{"compound": "α-cristobalite SiO2(101) with a single-silanol density of 4.9 nm⁻²", "system": "reaction O-InMe2* + H2O2 → O-InMe(OMe)* + H2O (oxidant's insertion; following O-H* + InMe3 → O-InMe2* + CH4; the grafted In is bonded to one O and one OH of the surface), 1.63 nm² cell", "method": "r2SCAN+rVV10", "remark": "not checked against measurements; a higher saddle may lie on the way; other bonds change too", "barrier height ΔE‡ referenced to the adsorbed reactant state [eV]": 1.01, "E(TS) − E(separated reactants) [eV]": 0.07, "backward barrier from an intermediate [eV]": 4.47}
{"compound": "dimerized Ge(100)-(2×1) with one terminal Ge-H bond per dimer atom", "system": "etch step H(g) → H (on the site's neighbour Ge), with the surface's Ge-Ge parted (the first reaction of H• near the Ge-Ge back bond of (*Ge)2GeH2; once the site has reacted with 1 H2), 1.28 nm² cell", "method": "r2SCAN+rVV10", "remark": "this method missed its lab check on barriers; another bond may react more easily; no saddle was found; semilocal DFT tends to lower or remove radicals' barriers", "E_a from the start of the path [eV]": 0.00}
{"compound": "adatom-reconstructed clean Si(111)-2×2", "system": "reaction In(CH3)3(g) → In(CH3)2* + CH3* (dissociative adsorption; In(CH3)2 goes to the Si rest atom and CH3 to the Si adatom) at an adatom and the nearest rest atom (bare Si and bare Si), 1.54 nm² cell", "method": "RPBE//r2SCAN+rVV10", "remark": "r2SCAN+rVV10 missed its lab check on barriers", "forward reaction barrier from the adsorbed state [eV]": 0.04, "apparent barrier referenced to separated reactants [eV]": -0.16, "backward reaction barrier [eV]": 1.72}